With r²SCAN + T-matrix and Boltzmann transport, we obtain for interstitial H in cubic BAs (F-43m) (neutral, 1 unpaired electron, 1e20 defects/cm³) (remark: this method missed its lab check; leaves out scattering by the defect's spin or reorientation; rough, as an atom is too loosely held to be harmonic) a lattice thermal conductivity at 300 K (free paths limited by boundaries to 20 nm) of 19.9 W/(m K), a lattice thermal conductivity at 300 K (free paths limited by boundaries to 100 nm) of 57.8 W/(m K) and a lattice thermal conductivity at 300 K (free paths limited by boundaries to 1000 nm) of 122 W/(m K).

With r²SCAN + T-matrix and Boltzmann transport, we obtain for Ti incorporated on the B sublattice in zinc-blende BP (charge +1, Ti relaxed off the site, no free-carrier scattering) (remark: this method missed its lab check on dopants that give free carriers) a lattice thermal conductivity at 300 K (1e17 defects/cm³) of 468 W/(m K), a lattice thermal conductivity at 300 K (1e18 defects/cm³) of 437 W/(m K), a lattice thermal conductivity at 300 K (1e19 defects/cm³) of 316 W/(m K), a lattice thermal conductivity at 300 K (1e20 defects/cm³) of 148 W/(m K) and a lattice thermal conductivity at 300 K (1e21 defects/cm³) of 51.9 W/(m K).

Calculations on Ga on C's site in 3C-SiC (F-43m) (charge -1, no free-carrier scattering) with r²SCAN + T-matrix and Boltzmann transport (remark: this method missed its lab check on dopants that give free carriers; the defect's scattering is probably a little low; may not be converged in the phonon mesh; rough, as it's largely extrapolated to long waves) yield a lattice thermal conductivity at 300 K (1e21 defects/cm³) of 85.2 W/(m K).

Calculations on H incorporated on the O sublattice in rutile SnO2 (charge +1, no free-carrier scattering, 1e20 defects/cm³, averaged over directions) with HSE06 (partly with r²SCAN force constants) + T-matrix and Boltzmann transport (remark: the same calculation in r2SCAN missed its lab check on dopants that give free carriers) yield a lattice thermal conductivity at 300 K (with only the defect's mass change) of 47.3 W/(m K).

Calculations on P on N's site in beta-Si3N4 (P63/m) (6h N site, neutral, P relaxed off the site, 1e20 defects/cm³) with PBEsol (partly with r²SCAN force constants) + T-matrix and Boltzmann transport (remark: the same calculation in r2SCAN missed its lab check; may not be converged in the phonon mesh; this method makes the pure crystal's conductivity far too high) yield a lattice thermal conductivity at 300 K (perpendicular to c) of 65.9 W/(m K) and a lattice thermal conductivity at 300 K (along c) of 121 W/(m K).

With HSE06 (partly with r²SCAN force constants) + T-matrix and Boltzmann transport, we obtain for In on Al's site in zinc-blende AlP (F-43m) (neutral, 1e20 defects/cm³) (remark: the same calculation in r2SCAN missed its lab check) a lattice thermal conductivity at 300 K (with only the defect's mass change) of 47.4 W/(m K) and a lattice thermal conductivity at 300 K (with only the defect's force-constant change) of 92.0 W/(m K).

Calculations on Cl incorporated on the O sublattice in bixbyite In2O3 (Ia-3) (charge +1, no free-carrier scattering, 1e20 defects/cm³) with r²SCAN + T-matrix and Boltzmann transport (remark: this method missed its lab check on dopants that give free carriers; the defect's scattering is probably a little low) yield a lattice thermal conductivity at 300 K (with only the defect's force-constant change) of 12.2 W/(m K).

With HSE06 (partly with r²SCAN force constants) + T-matrix and Boltzmann transport, we obtain for interstitial Mo in zinc-blende GaAs (F-43m) (neutral) (remark: the same calculation in r2SCAN missed its lab check; from a small supercell, whose images affect the defect strongly) a lattice thermal conductivity at 300 K (1e17 defects/cm³) of 46.1 W/(m K), a lattice thermal conductivity at 300 K (1e18 defects/cm³) of 45.4 W/(m K), a lattice thermal conductivity at 300 K (1e19 defects/cm³) of 40.1 W/(m K), a lattice thermal conductivity at 300 K (1e20 defects/cm³) of 23.7 W/(m K) and a lattice thermal conductivity at 300 K (1e21 defects/cm³) of 9.64 W/(m K).